First-principles data

At the HSE06 hybrid DFT level, an O vacancy with one H 2.3 Å away (charge 0; as H on metal; the missing O was bonded to 2 Ga and 1 Zn; the metals nearest to the vacant site are Ga at 1.6 Å, Zn at 2.6 Å, Ga at 2.9 Å, Zn at 3.4 Å and Ga at 3.4 Å) in a-InGaZnO (In:Ga:Zn = 2:3:1) (remark: not checked against measurements; a learned potential made the glass) shows an energy above the average of the two neighbouring charge states (positive values indicate a form that is never stable) of 0.67 eV.

At the HSE06 hybrid DFT level, interstitial H (charge 0; as H on metal; nearest metals Ga at 1.8 Å, In at 2.0 Å, Zn at 2.4 Å, In at 2.5 Å and Ga at 2.8 Å) in a-InGaZnO (In:Ga:Zn = 3:2:1) (remark: not checked against measurements; a learned potential made the glass; the structure isn't a minimum in HSE06) shows a ΔE vs. mean of neighbouring charge states (positive if this form is never stable, hydride at -1 only) of 2.95 eV.

According to HSE06 hybrid DFT, interstitial H (charge 0; as H on metal; nearest metals Zn at 1.6 Å, Zn at 1.7 Å, Zn at 2.6 Å, Zn at 2.7 Å and Ga at 3.3 Å) in non-crystalline Ga-Zn oxide of metal composition Ga:Zn = 1:5 (remark: not checked against measurements; a learned potential made the glass; the structure isn't a minimum in HSE06) has a ΔE vs. mean of neighbouring charge states (positive if this form is never stable, hydride at -1 only) of 2.51 eV.

According to HSE06 hybrid DFT, an O vacancy holding one H (charge 0; as H on metal; the missing O was bonded to 1 In and 3 Zn; nearest metals Zn at 1.9 Å, Zn at 2.2 Å, Zn at 2.2 Å, In at 2.7 Å and Zn at 3.1 Å) in non-crystalline In-Zn oxide of metal composition In:Zn = 1:5 (remark: not checked against measurements; a learned potential made the glass; it may ionize in a larger cell) has an energy above the average of the two neighbouring charge states (positive values indicate a form that is never stable) of 0.29 eV.

According to HSE06 hybrid DFT, an O vacancy (charge +1; the missing O was bonded to 1 Ga and 2 Zn; nearest metals Zn at 1.7 Å, Ga at 1.9 Å, Zn at 2.1 Å, Ga at 3.1 Å and Ga at 3.4 Å) in non-crystalline Ga-Zn oxide of metal composition Ga:Zn = 1:1 (remark: not checked against measurements; a learned potential made the glass) has an energy above the average of the two neighbouring charge states (positive values indicate a form that is never stable) of 1.63 eV.

According to HSE06 hybrid DFT, an O vacancy holding one H (charge 0; as H on metal; the missing O was bonded to 2 In and 1 Ga; nearest metals In at 2.0 Å, Ga at 2.2 Å, Ga at 2.9 Å, In at 3.3 Å and In at 3.6 Å) in non-crystalline In-Ga oxide of metal composition In:Ga = 3:1 (remark: not checked against measurements; a learned potential made the glass; it may ionize in a larger cell) has an energy above the average of the two neighbouring charge states (positive values indicate a form that is never stable) of 0.85 eV.